First-principles data

r²SCAN gives Pd₂Pt₃Sc₄ (C2/m) a D(EF) of 0.54 per eV per atom.

r²SCAN gives Al₅Pt₂Y (Immm) a D(EF) of 0.26 per eV per atom.